First-principles data

Compound  Space group  Method  Energy separation ΔE to the next valence band [eV]
CsNO2  P3121  r2SCAN meta-GGA  0.07
strontium silicofluoride  R-3m  r2SCAN meta-GGA  0.63
OsSbSe  P2₁/c  r2SCAN meta-GGA  0.00
BaPbHgO2I2  Cm  r2SCAN+rVV10  0.12